DFT results

Al2O3 on GaAs(001) (As-term.), O atom (bonded to 3 Al at 1.75 to 1.89 Å; 6.0 Å into the amorphous Al2O3 from the interface) in a stack / HSE06 ΔSCF (remark: atoms' shifts narrowly missed their lab check; one small model of the interface) / EB − ⟨EB⟩ for O 1s (average taken inside the amorphous Al2O3) 0.60 eV
SiO2 on strained Si0.75Ge0.25(110) lattice-matched in plane to Si, O atom (bonded to 2 Si at 1.61 to 1.71 Å with an angle of 130°; 2.7 Å from the defect's centre; 1.4 Å into the amorphous SiO2 from the interface) at interstitial H (charge -1; at the interface) in a stack / HSE06 ΔSCF (remark: atoms' shifts narrowly missed their lab check; one small model of the interface) / O 1s chemical shift from the average binding energy in the bulk-like region of the amorphous SiO2 in the absence of the defect -1.81 eV
SiO2 on strained Si0.5Ge0.5(001) lattice-matched in plane to Si, O atom (bonded to 2 Si at 1.63 to 1.66 Å with an angle of 130°; 3.4 Å from the defect's centre; 0.8 Å into the amorphous SiO2 from the interface) at a Si dangling bond (backed by two Si and one Ge) (charge 0; spin moment 1 μB; 0.8 Å into the Si0.5Ge0.5 from the interface) in a stack / PBEsol ΔSCF on HSE06 geometries (remark: atoms' shifts narrowly missed their lab check; one small model of the interface; the alloy is an ordered stand-in; the mean of any spin-split line) / O 1s chemical shift from the average binding energy in the bulk-like region of the amorphous SiO2 in the absence of the defect -1.19 eV
α-aluminum(III) oxide, complex of a Cl atom occupying an O lattice site and interstitial H, charge 0, atom: O with 3 Al at 1.83 to 1.92 Å, 2.7 Å from the defect / r²SCAN ΔSCF (remark: such values missed their lab check) / O 1s core-level shift (CLS) referenced to the ideal bulk crystal -0.53 eV / initial-state component of the oxygen 1s XPS chemical shift, referenced to the defect-free host -0.37 eV / core-hole screening component of the oxygen 1s XPS chemical shift vs. the defect-free crystal -0.16 eV
amorphous multicomponent oxide with In, Ga and Zn cations in a mole ratio of 1:1:2, O atom (neighbours Ga at 1.82 Å (which has 4 O), Zn at 1.90 Å (5 O), Zn at 2.03 Å (4 O), Zn at 2.22 Å (5 O)), defect-free, quenched sample 4 / HSE06 ΔSCF on r²SCAN geometries (remark: not checked against measurements; a learned potential made the glass) / oxygen 1s core-level binding energy minus its mean value in the film without defects -0.51 eV
amorphous HfO2 on amorphous SiO2, O atom (bonded to 2 Si at 1.62 to 1.69 Å and 1 Hf at 2.40 Å; 2.5 Å from the defect's centre; 0.8 Å into the amorphous SiO2 from the interface) at an O vacancy with added F (charge +1; 0.1 Å into the amorphous HfO2 from the interface) in a stack / HSE06 ΔSCF (remark: atoms' shifts narrowly missed their lab check; one small model of the interface; includes this model's interface dipole) / O 1s chemical shift from the average binding energy in the bulk-like region of the amorphous HfO2 in the absence of the defect 3.04 eV
SiO2/Si(110) stack (structure 2), O atom (bonded to 2 Si at 1.64 Å with an angle of 128°; 3.6 Å from the defect's centre; 3.1 Å into the amorphous SiO2 from the interface) at a Si dangling bond (backed by three O) (charge 0; spin moment 1 μB; 3.5 Å into the amorphous SiO2 from the interface) in a stack / HSE06 ΔSCF (remark: atoms' shifts narrowly missed their lab check; one small model of the interface; the mean of any spin-split line) / O 1s core-level shift relative to the same atom in the defect-free structure 0.01 eV
amorphous InGaZnO4 quenched at 270 K/ps, O atom (of those within 4 Å) whose 1s level changes most at interstitial H (charge -1) / LAK ΔSCF on r²SCAN geometries (remark: not checked against measurements; a learned potential made the glass; without the cell's charged background, about 0.2 eV higher per unit of positive charge; some sites aren't minima in HSE06; some sites include a lasting rearrangement of the glass; most sites probably have a lower form) / O 1s core-level shift (CLS) averaged over the 4 sites with 1 In, 1 Ga and 1 Zn as bonded neighbours, referenced to the mean O binding energy in the defect-free film -0.17 eV / O 1s core-level shift (CLS) averaged over the 4 sites with 1 In, 1 Ga and 2 Zn as bonded neighbours, referenced to the mean O binding energy in the defect-free film -0.36 eV